Computed values

Crystal	Space group	Functional	Electronic density of states near the Fermi level (within about 0.2 eV) [states/eV per atom]
Pd6Ge2Si	P-6	BLYP	0.219
Ga3AlNAs3	Pm	DFT-PBEsol	0.038